Formula	Space group	System	Functional	Remark	Result	lab value
monoclinic PtCu$_2$(010) slab	P2$_1$/m, #11	slab thickness = 5.4 Å	PBEsol	-	work function Φ 4.91 eV	-
Sb$_4$S$_3$Te$_3$	-	Br incorporated on the Te sublattice (site 1 of 3) in a sheet, site fraction 1/6	HSE06	doubtful	net spin magnetization integrated over the cell 0.498 μB; largest single-site spin moment (m$_{max}$) 0.044 μB	-
trigonal lanthanum lutetium oxide(11$\bar{2}$0) slab	P3m1, #156	slab thickness = 7.5 Å	PBE+D3	-	E$_{vac}$ − E$_{VBM}$ 4.01 eV	-
C49 hafnium disilicide(100) slab	Cmcm, #63	slab thickness = 7.3 Å	PBEsol	-	work function Φ 4.64 eV	HfSi2 (Cmcm): work function = 4.51 eV (298 K)